| crystal | space group | case | method | remark | result | experiment |
|---|---|---|---|---|---|---|
| Ta2Ni3Se8 | Pbam | - | DFT-HSE06 | - | calculated band gap 0.8 eV | - |
| La₂Pd₃Al₂ | Cmcm | - | DFT-r2SCAN | - | formation energy -0.9 eV/atom | - |
| SrCaMgP₂ | Cmc2₁ | - | r2SCAN+rVV10 | - | lattice thermal conductivity along a at 300 K by the Boltzmann equation in r2SCAN 4.44 W/(m K); lattice thermal conductivity along b at 300 K by the Boltzmann equation in r2SCAN 2.59 W/(m K); lattice thermal conductivity along c at 300 K by the Boltzmann equation in r2SCAN 3.32 W/(m K); free path beyond which half of the heat is carried at 300 K by the Boltzmann equation in r2SCAN 36.5 nm; mean lattice thermal conductivity with one isotope of each element at 300 K by the Boltzmann equation in r2SCAN 3.49 W/(m K); share of the heat-carrying phonons' scattering that is by four-phonon collisions at 300 K by the Boltzmann equation in r2SCAN 5.1 % | - |
| Ba₂HfO₄ | I4/mmm | - | B3LYP, of the electrons alone, at long wavelengths | - | birefringence 0.021; refractive index 1.954 | - |
| Mg₂GaSbN₄ | Pc | - | r2SCAN+rVV10 | - | shear modulus 74 GPa; Young's modulus 191 GPa | - |
| Cu₅Zn₂Ge | I4/mmm | - | revTPSS | - | formation energy -0.1 eV/atom | - |
| TaWS₄ | P6̄m2 | - | rev-vdW-DF2 | - | net magnetic moment 0.0 μB/atom | - |
| Ga₄GeSb₂Se | I4̄2m | temperature: 600, bands: hse06, doping: 19 | Boltzmann transport at a constant relaxation time (r2SCAN's bands fitted to HSE06's, with spin-orbit coupling) | - | Seebeck coefficient with 10¹⁹ holes per cm³ at 600 K from the bands alone 332 μV/K; conductivity mass with 10¹⁹ holes per cm³ at 600 K 0.44 mₑ; complexity factor with 10¹⁹ holes per cm³ at 600 K 1.8; peak power factor with holes at 600 K for 10 fs 20.4 μW/(cm K²); peak power factor with holes at 600 K for 10 fs along the best axis 21.5 μW/(cm K²); ratio of the best axis's peak power factor with holes at 600 K to the worst axis's at that doping 1.2 | - |
| Sr₃Fe₃SbSi₂O₁₄ | P321 | - | r2SCAN+U | - | shear modulus 35 GPa; Young's modulus 93 GPa | - |
| Hf₅NbC₆ | C2/m | - | phonons alone in r2SCAN, at 300 K | - | mean free path of electrons at 300 K in r2SCAN 11.6 nm | - |
| LuTiB₄(112̄4) surface | P6/mmm | - | DFT-r2SCAN | - | surface energy 2.9 J/m2 | - |
| MgZn₃Se₄ | I4̄2m | - | an optimally tuned hybrid (PBE-based) | - | tuned share of exact exchange at short range 36.3 %; spread of the Wannier function that it's tuned on 2.85 Å² | - |
| ThSn₂(010) surface | Cmcm | - | r2SCAN+rVV10 | - | surface energy 1.3 J/m2 | - |
| Pt8Zn | I4/mmm | - | DFT-r2SCAN | - | volume 15 Å³/atom | - |
| Cu₂ScO₄ | C2/c | - | r2SCAN+U | - | bulk modulus 185 GPa | - |
| Ga₄Se₃S | P6₃mc | temperature: 900, carriers: electrons, doping: 19 | AMSET, without screening, in r2SCAN with spin-orbit coupling | - | mobility of electrons at 900 K by AMSET 23 cm²/(V s); Seebeck coefficient with 10¹⁹ electrons per cm³ at 900 K by AMSET -477 μV/K; peak power factor with electrons at 900 K by AMSET 30.8 μW/(cm K²) | - |
| AsSeS | C2/m | - | r2SCAN+D4 | - | shear modulus 13 GPa; Young's modulus 34 GPa | - |
| Ra₂Sc₂O₅ | Pbam | - | a fit to the RPA's screening (on r2SCAN's bands) | - | inverse range of the screening 1.39 Å⁻¹ | - |
| TiMo6Ru | P4/mmm | - | DFT-r2SCAN | the magnetic order is undecided | net magnetic moment 0.1 μB/atom | - |
| Ti8Al4CN3 | P-3m1 | - | r2SCAN+rVV10 | - | net magnetic moment 0.0 μB/atom | - |
| Zr₃NbC₄ | R3̄m | - | DFT-r2SCAN | - | resistivity at 300 K of a square wire 8 nm wide in r2SCAN, with any correction for spin-orbit coupling 59.2 μΩ cm; Drude lifetime of the electrons at 300 K in r2SCAN, with any correction for spin-orbit coupling 7.4 fs; phonon-limited resistivity at 77 K by Ziman's formula in r2SCAN, with any correction for spin-orbit coupling 3.65 μΩ cm; plasma energy in r2SCAN, with any correction for spin-orbit coupling 4.24 eV; rise of the phonon-limited resistivity with temperature at 300 K 0.447 % per K; ratio of the highest to the lowest resistivity by direction in r2SCAN, with any correction for spin-orbit coupling 1.03 | - |
| K₂SnO₃ | Pnma | - | DFT-r2SCAN | - | density 3.88 g/cm³; energy above competing phases -22 meV/atom; cohesive energy 4.03 eV/atom | density 3.83 g/cm³ (X-ray density, X-ray diffraction) |
| BaPrBi | I4/mmm | - | DFT-r2SCAN | - | volume 40 Å³/atom | - |
| Li₂LaNb₂O₇(100) surface | I4/mmm | - | DFT-r2SCAN | - | work function 2.1 eV | - |